First-principles data

Calculations on the aqueous equilibrium [Ca(H2O)9]²⁺ + NH3 ⇌ [Ca(NH3)(H2O)7]²⁺ + 2 H2O with ωB97M-V/C-PCM//B3LYP-D4 with no outer waters (remark: the same calculation in ωB97M-V/SMD missed its lab check) yield a log K for binding at 25 °C of 2.5.
With ωB97M-V//ωB97X-D3(BJ), we obtain for the gas-phase dissociative electron attachment e⁻ + GaCl(OMe) → GaCl + OCH3⁻ (remark: not checked against measurements) a 0 K thermochemical threshold energy of -0.12 eV.
Calculations on one CH4 molecule in Si40O40N18C10H14 model of amorphous SiOCN with 11 at.% hydrogen (solute at rest in its lowest-energy site in one amorphous cell, centred 2.6 Å from the nearest atom of the solute-free host, minimum solute–host separation r(H–H) = 2.35 Å) with r2SCAN+rVV10 (remark: the glass is a bond-switching model) yield a 13th highest harmonic normal-mode frequency of the gas species with the glass network fixed of 90 cm-1.
Calculations on the gas-phase ligand exchange Ni(EtCp)2 + AlH3 → NiH(EtCp) + AlH2(EtCp) with transition-state theory with Eckart tunneling on r2SCAN-D4//ωB97X-D3(BJ) (remark: not checked against measurements; in ωB97M-V at 300 °C it's limited by the products' separation, so only an upper bound; overstated, as the saddle lies below the reactants) yield a log10 k_HPL at 100 °C (k in cm³/molecule/s) of -18.6, a log10 k_HPL at 200 °C (k in cm³/molecule/s) of -16.0, a log10 k_HPL at 300 °C (k in cm³/molecule/s) of -14.3 and a log10 k_HPL at 400 °C (k in cm³/molecule/s) of -13.4.
With transition-state theory on r2SCAN+rVV10, we obtain for the reaction O-H* + MoO2Br2 → O-MoO2Br* + HBr on TiN(111), with a full layer of O in the places of the next N, and H on one O in three (0.93 nm² cell, gas at 10 Pa) (remark: this method missed its lab check on sticking probabilities; the path was followed in a higher electronic state) a log10 of the reaction probability at 250 °C of -2.6.
Calculations on CH3C(C)CH* → CH3CC* + CH* on Al-terminated RuAl(100) with harmonic transition-state theory on RPBE//rev-vdW-DF2 yield a log10 of the rate constant of the forward reaction in s⁻¹ at 200 °C of -4.7, a log10 of the rate constant of the forward reaction in s⁻¹ at 300 °C of -1.5, a log10 of the rate constant of the forward reaction in s⁻¹ at 400 °C of 0.8 and a log10(k_rev/s⁻¹) at 300 °C, per site at unit coverages of 5.0.
With r2SCAN+rVV10, we obtain for Si2H6 adsorbed on β-Si3N4(0001) carrying 6.0 F atoms and 6.0 NH groups per square nanometre (undissociated, 0.67 molecules/nm²) a surface deformation energy of 0.00 eV, an E(adsorbate in adsorbed geometry) − E(relaxed free adsorbate) of 0.00 eV, an adsorbate-slab interaction energy, excluding deformation energies of -0.36 eV and a non-local dispersion part of the adsorption energy of -0.24 eV.
With r²SCAN, we obtain for a defect pair of Hf-site Si and Hf-site Si in monoclinic HfZrO4 (hafnium zirconate) (Pc) (polar orthorhombic phase, alternating Hf/Zr (001) layers, charge state 0) (remark: such values missed their lab check) an initial-state ΔEB(O 1s), defective minus perfect crystal, for a single atom 2.7 Å from the defect centre (highest signed value of 3 site types there) of 0.33 eV, an initial-state O 1s core-level binding energy shift relative to the pristine crystal for an atom 2.9 Å from the defect center of -0.16 eV, an initial-state O 1s core-level binding energy shift relative to the pristine crystal for an atom 3.2 Å from the defect center of 0.09 eV, an initial-state O 1s core-level binding energy shift relative to the pristine crystal for an atom 3.5 Å from the defect center of -0.01 eV, an initial-state O 1s core-level binding energy shift relative to the pristine crystal for an atom 3.6 Å from the defect center of 0.18 eV and an initial-state O 1s BE shift vs. pristine bulk (one atom at 3.7 Å from the defect center, lower-valued of 2 distinct environments there) of -0.76 eV.